DFT results

formula, method, remark, "Eth (thermochemical, 0 K) [eV]"
the gas-phase dissociative electron attachment e⁻ + YCl2(NEtMe) → YCl2⁻ + NEtMe, ωB97M-V//ωB97X-D3(BJ), not checked against measurements, 2.21
gas-phase ion-pair formation e⁻ + AlH(nPr) → AlH⁻ + nPr⁺ (rearranged) + e⁻, r2SCAN-D4//ωB97X-D3(BJ), not checked against measurements, 8.69